{"formula": "rhombohedral lanthanum nickel manganite", "xc": "DFT-r2SCAN", "calculated direct band gap [eV]": 2.18}